magnesium lead tin selenide (MgPb2SnSe4) [C2/m, No. 12], under an applied pressure of 1 GPa; DFT (PBEsol); frequency of the lowest Γ-point optical mode (negative values denote imaginary frequencies): 49.60 cm⁻¹
RuNiZnGa intermetallic [F-43m, No. 216]; optB88-vdW; frequency of the lowest Γ-point optical mode (negative values denote imaginary frequencies): 163.2 cm⁻¹
HfAg5 intermetallic [P4/mmm, No. 123]; PET-OMat-S (machine-learned potential); frequency of the lowest Γ-point optical mode (negative values denote imaginary frequencies): 51.61 cm⁻¹
VTa5Pt2 intermetallic [P-4m2, No. 115]; MACE-MPA-0 (machine-learned potential); frequency of the lowest Γ-point optical mode (negative values denote imaginary frequencies): 75.75 cm⁻¹
RhIr2Mg3 intermetallic [P4/mmm, No. 123]; hybrid DFT (HSE06); frequency of the lowest Γ-point optical mode (negative values denote imaginary frequencies): 92.85 cm⁻¹
InAl2PAs2 [Immm, No. 71], lattice fixed to that of GaAl2PAs2; hybrid DFT (HSE06); frequency of the lowest Γ-point optical mode (negative values denote imaginary frequencies): 87.85 cm⁻¹
Nb2WCN2 [Amm2, No. 38]; PET-OMat-S (machine-learned potential); frequency of the lowest Γ-point optical mode (negative values denote imaginary frequencies): 154.1 cm⁻¹
HfZrV10 [C2/m], +1.6% biaxial strain in the (001) plane, other dimensions held; DFT (PBEsol); frequency of the lowest Γ-point optical mode (negative values denote imaginary frequencies): -102.4 cm⁻¹
Mo5Pt intermetallic [Cmmm, No. 65]; PET-MAD-S 1.6 (machine-learned potential); frequency of the lowest Γ-point optical mode (negative values denote imaginary frequencies): 38.40 cm⁻¹
ZrRu2Sn intermetallic [Fm-3m, No. 225]; optPBE-vdW; frequency of the lowest Γ-point optical mode (negative values denote imaginary frequencies): 177.2 cm⁻¹
NiPtCuAl intermetallic [Pmmm, No. 47]; DFT (r2SCAN); frequency of the lowest Γ-point optical mode (negative values denote imaginary frequencies): 133.4 cm⁻¹
Ga3Al2P3Sb2 [Imm2, No. 44], biaxially strained by -3% in the (001) plane; DFT (PBEsol); frequency of the lowest Γ-point optical mode (negative values denote imaginary frequencies): 40.90 cm⁻¹
hafnium zirconium oxide (Hf2Zr2O) [P-3m1, No. 164]; SevenNet-l3i5 (machine-learned potential); frequency of the lowest Γ-point optical mode (negative values denote imaginary frequencies): 56.93 cm⁻¹
Ta2Nb2CN [P3m1, No. 156]; PET-MAD-S 1.6 (machine-learned potential); frequency of the lowest Γ-point optical mode (negative values denote imaginary frequencies): 46.82 cm⁻¹
RbK2InCl4 [P2/m]; DFT (r2SCAN); frequency of the lowest Γ-point optical mode (negative values denote imaginary frequencies): 23.63 cm⁻¹
barium nickel oxide (BaNiO2) [Cmcm, No. 63], [001]–[010] shear strain: +3.6%; rigid-ion Morse (force field) (remark: doubtful: it relaxed to a cell whose proportions differ from the given one's by over 8%); frequency of the lowest Γ-point optical mode (negative values denote imaginary frequencies): 52.82 cm⁻¹
vanadium tin telluride (V4SnTe8) [F-43m, No. 216]; SevenNet-l3i5 (machine-learned potential); frequency of the lowest Γ-point optical mode (negative values denote imaginary frequencies): 42.48 cm⁻¹
Ba3N2 [R-3c]; DFT (r2SCAN); frequency of the lowest Γ-point optical mode (negative values denote imaginary frequencies): 58.54 cm⁻¹
silver telluride (Ag3Te2) [P-3m1, No. 164]; hybrid DFT (HSE06); frequency of the lowest Γ-point optical mode (negative values denote imaginary frequencies): 63.97 cm⁻¹
In2Ga2As3Sb [P3m1], at 2 GPa; SevenNet-0 (machine-learned potential); frequency of the lowest Γ-point optical mode (negative values denote imaginary frequencies): 26.96 cm⁻¹
germanium ditelluride (GeTe2) [I4/mmm, No. 139], lattice fixed to that of SnTe2; rVV10; frequency of the lowest Γ-point optical mode (negative values denote imaginary frequencies): -93.09 cm⁻¹
beryllium mercury zinc telluride (BeHgZnTe3) [Imm2, No. 44]; DFT (r2SCAN); frequency of the lowest Γ-point optical mode (negative values denote imaginary frequencies): 28.28 cm⁻¹
RuIr2Ag intermetallic [P3m1, No. 156]; MACE-MPA-0 (machine-learned potential); frequency of the lowest Γ-point optical mode (negative values denote imaginary frequencies): 57.58 cm⁻¹
MgZnTe2 [Pmc21], +1.2% biaxial strain in the (100) plane; DFT (r2SCAN); frequency of the lowest Γ-point optical mode (negative values denote imaginary frequencies): 40.53 cm⁻¹; one-third of the trace of the high-frequency dielectric tensor: 6.173; mean long-wavelength refractive index: 2.485